First-principles data

SrCu2SiS4 [I-42m, tetragonal], (100) surface, 6.1 Å thick layer
functional: PET-OMat-S (machine-learned potential)
specific surface energy: 0.31 J/m^2

BaVNiAs2 [I-4m2, tetragonal], (100) surface, 4.0 Å thick layer
functional: PBEsol
specific surface energy: 1.09 J/m^2

CsF2 [I4/mmm, tetragonal], (001) surface, 14.2 Å thick layer
functional: vdW-DF3-opt1
remark: doubtful: it includes the strain energy of another functional's geometry
specific surface energy: 0.18 J/m^2

IrPt2B2 [C2/m], (100) surface, 12.1 Å film
functional: vdW-DF
remark: doubtful: it includes the strain energy of another functional's geometry
specific surface energy: 1.63 J/m^2

Co3NiSiGe [Pmn21], (100) surface, 5.5 Å film
functional: HSE06
remark: doubtful: it includes the strain energy of another functional's geometry
specific surface energy: 1.42 J/m^2

Cu2NiO3 [Pmmn, orthorhombic], (100) surface, 3.9 Å thick layer
functional: MACE-MPA-0 (machine-learned potential)
remark: not the ground state
specific surface energy: 0.91 J/m^2

UFe2CSi [Cmcm], (100) surface, 7.3 Å film
functional: PBEsol
specific surface energy: 2.84 J/m^2

RuPt5 [P4/mmm, tetragonal], (110) surface, 7.7 Å thick layer
functional: PET-OMAD-S (machine-learned potential)
specific surface energy: 2.29 J/m^2

PdNi5 [P-6m2, hexagonal], (11-20) surface, 7.6 Å thick layer
functional: r²SCAN
specific surface energy: 1.91 J/m^2

Ta6WMo [I4/mmm, tetragonal], (100) surface, 9.1 Å thick layer
functional: EAM (force field)
specific surface energy: 2.05 J/m^2

Ag4Al [I4/m], (110) surface, 13.5 Å film
functional: r²SCAN
specific surface energy: 1.16 J/m^2

SrPdGa2 [R-3m, rhombohedral], (11-20) surface, 4.3 Å thick layer
functional: r²SCAN
specific surface energy: 0.90 J/m^2

Zr4TaC4 [I4/m, tetragonal], (100) surface, 7.3 Å thick layer
functional: HISS
remark: doubtful: it includes the strain energy of another functional's geometry
specific surface energy: 2.48 J/m^2

MgAgAs-type ErAuSn, (110) surface, 4.7 Å thick layer
functional: r²SCAN
specific surface energy: 1.16 J/m^2

LaGa3 [C2/m], (001) surface, 20.8 Å film
functional: HSE06
remark: doubtful: it includes the strain energy of another functional's geometry
specific surface energy: 1.00 J/m^2

Mn2FeB2 [P4/mbm, tetragonal], (101) surface, 9.0 Å thick layer
functional: BEEF-vdW
remark: doubtful: it includes the strain energy of another functional's geometry
specific surface energy: 3.14 J/m^2

Sc3TiIr4 [P4/mmm, tetragonal], (110) surface, 8.7 Å thick layer
functional: HSE06
remark: doubtful: it includes the strain energy of another functional's geometry
specific surface energy: 2.13 J/m^2

Ta3Au2 [I4/mmm, tetragonal], (001) surface, 7.6 Å thick layer
functional: PBEsol
specific surface energy: 1.94 J/m^2

Ti4Rh5Al [P4/mmm, tetragonal], (110) surface, 6.2 Å thick layer
functional: PBEsol
specific surface energy: 2.23 J/m^2

Y3C [R-3m, rhombohedral], (11-20) surface, 3.5 Å thick layer
functional: PBEsol
specific surface energy: 1.14 J/m^2

SrCaSi [F-43m, cubic], (110) surface, 12.9 Å thick layer
functional: HSE06
specific surface energy: 0.66 J/m^2

Sc6In2O [Fm-3m], (111) surface, 20.5 Å film
functional: r²SCAN
specific surface energy: 1.30 J/m^2

CsO3Br [R3m, rhombohedral], (11-20) surface, 9.7 Å thick layer
functional: PBEsol+D3
remark: doubtful: it includes the strain energy of another functional's geometry
specific surface energy: 0.37 J/m^2

Sc6Ga2N [Fm-3m, cubic], (111) surface, 10.0 Å thick layer
functional: PBEsol
specific surface energy: 1.44 J/m^2

Hf2V3Fe [P63/mmc, hexagonal], (10-10) surface, 8.9 Å thick layer
functional: HSEsol
remark: doubtful: it includes the strain energy of another functional's geometry
specific surface energy: 2.65 J/m^2

Zr2Co3Al [P63/mmc], (10-10) surface, 4.4 Å film
functional: HSE06
remark: doubtful: it includes the strain energy of another functional's geometry
specific surface energy: 1.43 J/m^2

V2Mo5 [C2/m, monoclinic], (001) surface, 13.6 Å thick layer
functional: LDA
remark: doubtful: it includes the strain energy of another functional's geometry
specific surface energy: 3.78 J/m^2

InAl2BAs4 [R3m], (11-20) surface, 5.9 Å film
functional: r²SCAN+D3(BJ)-ATM
remark: doubtful: it includes the strain energy of another functional's geometry
specific surface energy: 0.65 J/m^2

TiRu6Al5 [Cmmm, orthorhombic], (010) surface, 19.0 Å thick layer
functional: HISS
remark: doubtful: it includes the strain energy of another functional's geometry
specific surface energy: 2.51 J/m^2

Rb2AgBiCl6 [I4/m, tetragonal], (100) surface, 7.3 Å thick layer
functional: PET-OMAD-S (machine-learned potential)
specific surface energy: 0.18 J/m^2

SmTlS2 [R-3m, rhombohedral], (11-20) surface, 6.1 Å thick layer
functional: SevenNet-0 (machine-learned potential)
specific surface energy: 0.69 J/m^2

Mn2Co4Ga2C [I4/mmm, tetragonal], (101) surface, 8.4 Å thick layer
functional: PBEsol
specific surface energy: 2.23 J/m^2